| Crystal | Space group | Case | Functional | Remark | Result | experimental value |
|---|---|---|---|---|---|---|
| zinc-blende AsGa | - | - | PET-OMAD-S (machine-learned potential) | - | longitudinal speed of sound in a polycrystal 4.634 km/s; transverse speed of sound in a polycrystal 2.663 km/s; elastic Debye temperature 311.0 K | longitudinal speed of sound 5.2 km/s (293 K), transverse speed of sound 3.35 km/s (300 K), Debye temperature 355 K (zincblende) |
| RuSiV | F-43m, #216 | - | DFT-LDA | - | density of states within about 0.2 eV of the Fermi level 1.532 states/eV per atom; mean Fermi velocity 2.354 10⁵ m/s | - |
| Li<sub>2</sub>NaSb | Fm-3m, #225 | 2.5 GPa | LAK | - | calculated band gap 1.23 eV | - |
| alpha-Hf | - | - | r2SCAN meta-GGA | - | phonon-limited resistivity at 300 K 27.3 μΩ cm | resistivity 35.5 μΩ cm (293 K) |
| Mo<sub>3</sub>W | P4/mmm, #123 | - | LAK | - | mean Fermi velocity 5.124 10⁵ m/s | - |
| LiScS2 | R-3m | at 8 GPa | DFT (PBEsol) | - | calculated smallest direct gap 2.289 eV | - |
| Cl<sub>3</sub>FRb<sub>4</sub> | Pm-3m, #221 | - | r2SCAN meta-GGA | doubtful: it includes the strain energy of another functional's geometry | energy of mixing from RbCl and RbF in the Fm-3m structure 67.66 meV/atom | - |
| wurtzite ZnS | P63mc | +1% biaxial strain in the (0001) plane | Stillinger-Weber (force field) | - | energy relative to the unstrained cell 1.140 meV/atom; mean in-plane stress, positive in tension 0.916 GPa | - |